A substitutional Br impurity at the Te site (Br_Te) (site 2 of 2) in NbWSe3Te (P3m1, #156) (1 in every 6 substituted) was studied in OFR2, where its density of states within about 0.4 eV of the Fermi energy equals 0.456 states/eV per atom. Within r²SCAN+rVV10, Nb5Cr (Cmmm) is found to have a density of states within about 0.4 eV of the Fermi energy of 1.205 states/eV per atom.